- hexagonal Hf1 Ti2 [P6/mmm, No. 191], with the lattice vectors of HfZr2: PBEsol+DMFT calculated band gap 0.00 eV
- orthorhombic Ge2 N2 O1 [Cmc2_1, No. 36], [010] axis strained by +2%, remaining dimensions unchanged: PBEsol calculated smallest direct gap 2.774 eV
- orthorhombic Si1 Zn3 [Pmm2, No. 25]: PBEsol (remark: without LO-TO splitting) highest zone-center phonon frequency 271 cm⁻¹
- cubic Ca1 Cd1 F6 Rb2 [Fm-3m, No. 225]: HSE06 calculated smallest direct gap 7.612 eV